Task: estimate the PBEsol on HSE06 geometries result for Os_Ga in gallium monophosphide (charge 0, spin 1/2, about C3v symmetry, nucleus: Os with 4 P at 2.27 to 2.30 Å, part of the defect and with the most spin) (remark: transition-metal guests' couplings missed their lab check; the orbital term is left out, and may be large; the isotropic part lacks core polarization).
Answer: axial ¹⁸⁹Os hyperfine coupling b (A∥ = a + 2b) 78.8 MHz

Q: What does HSE06 give for Os on Mg's site in MgO (Fm-3m) (charge -1, spin 1/2, about D4h symmetry, nucleus: Os with 6 O at 2.19 to 2.43 Å, part of the defect and with the most spin) (remark: transition-metal guests' couplings missed their lab check; the orbital term is left out, and may be large; the isotropic part lacks core polarization; in a test radical the isotropic part was over 25% off the all-electron value)?
A: The axial ¹⁸⁹Os hyperfine coupling b (A∥ = a + 2b) is 44.7 MHz.

Task: estimate the DD-PBE0 on HSE06 geometries result for Os_Ti in tetragonal strontium titanium trioxide (I4/mcm) (charge +1, spin 3/2, about C1 symmetry, nucleus: Os with 6 O at 1.93 to 1.96 Å, part of the defect and with the most spin) (remark: transition-metal guests' couplings missed their lab check; some of the distortion may be the host's own; the orbital term is left out, and may be large; the isotropic part lacks core polarization).
Answer: axial ¹⁸⁹Os hyperfine coupling b (A∥ = a + 2b) 0.16 MHz

Q: What does HSE06 give for Os_Ge in rutile germanium(IV) oxide (charge +1, spin 3/2, about D2h symmetry, nucleus: Os with 6 O at 1.93 to 1.94 Å, part of the defect and with the most spin) (remark: transition-metal guests' couplings missed their lab check; the ground state is unsure; the orbital term is left out, and may be large; the isotropic part lacks core polarization; in a test radical the isotropic part was over 25% off the all-electron value)?
A: The axial ¹⁸⁹Os hyperfine coupling b (A∥ = a + 2b) is 3.01 MHz.

Q: What does DD-PBE0 on HSE06 geometries give for Os on Zn's site in wurtzite ZnO (P63mc) (charge +3, spin 1/2, about Cs symmetry, nucleus: Os with 5 O at 1.79 to 2.07 Å, part of the defect and with the most spin) (remark: transition-metal guests' couplings missed their lab check; the orbital term is left out, and may be large; the isotropic part lacks core polarization)?
A: The axial ¹⁸⁹Os hyperfine coupling b (A∥ = a + 2b) is -79.6 MHz.

Q: What does PBEsol on HSE06 geometries give for Os on Ga's site in wurtzite GaN (P63mc) (charge +2, spin 1/2, about Cs symmetry, nucleus: Os with 4 N at 1.88 to 1.96 Å, part of the defect and with the most spin) (remark: transition-metal guests' couplings missed their lab check; the orbital term is left out, and may be large; the isotropic part lacks core polarization)?
A: The axial ¹⁸⁹Os hyperfine coupling b (A∥ = a + 2b) is -66.7 MHz.